{"formula": "V₃Rh₇", "sg": "C2/m", "xc": "DFT (r2SCAN)", "number of 3d electrons per vanadium atom in filled states": 3.7, "occupied V 3d band center relative to the Fermi level [eV]": -2.41, "number of 4d electrons per rhodium atom in filled states": 8.2, "occupied Rh 4d band center relative to the Fermi level [eV]": -3.25}
{"formula": "Zr₃CN₂", "sg": "Immm", "xc": "DFT (r2SCAN)", "number of 4d electrons per zirconium atom in filled states": 2.5, "occupied Zr 4d band center relative to the Fermi level [eV]": -4.14, "number of 2p electrons per carbon atom in filled states": 3.3, "occupied C 2p band center relative to the Fermi level [eV]": -3.63, "number of 2p electrons per nitrogen atom in filled states": 4.2, "occupied N 2p band center relative to the Fermi level [eV]": -4.97}